DFT results

At the r2SCAN+rVV10 level, TiPt2S6 in #12 shows an E_above_hull of 49 meV per atom, an E_coh of 4.71 eV/atom, a mass density of 5.88 g cm⁻³ and a formation enthalpy with spin-orbit coupling of -0.755 eV/atom.

At the DFT (r2SCAN) level, CuCrTi2 in #123 shows a calculated bandgap energy of 0.0 eV.

According to DFT (r2SCAN), Ce4N2SCl in #10 has a net magnetization of 0.012 T and a spin polarization P at the Fermi energy of -5 %.

At the DFT (r2SCAN) level, Sn2Pt9Ge in #123 shows a Fermi-level density of states of 0.32 per eV per atom.

According to DFT (r2SCAN), TiLaOSe2 in #12 has a heat of formation of -2.4 eV/atom.

At the DFT (r2SCAN) level, Ni2In-type MnFeGe in P63/mmc shows a heat of formation of -0.1 eV/atom.

At the r2SCAN+rVV10 level, PuHgBr6 in #12 shows an absolute value of the spin moment μ_S at the Pu site (SOC included) of 3.83 Bohr magnetons and a net spin moment with SOC of 3.87 μB per formula unit.

At the DFT (r2SCAN) level, AgNaP2O6 in #15 shows an average electron effective mass of 0.55 m0.